DFT results

HfPtS8V2 (C2/m, no. 12), in the unit cell of HfSn2PtS8
functional: GGA-PBEsol
net magnetization: 0.17 Bohr magnetons per atom